First-principles data

Formula & System & Functional & Remark & Spin-up minus spin-down electron count in the atom's Voronoi cell [electrons] \\
\hline
diamond cubic elemental silicon & Nb_i, charge +2, spin 3/2, about Td symmetry, nucleus: Si with 4 Si at 2.34 to 2.36 Å, 4.83 Å from the atom with the most spin, mean of 4 alike & r²SCAN on HSE06 geometries & sensitive to the k-mesh & 0.030 \\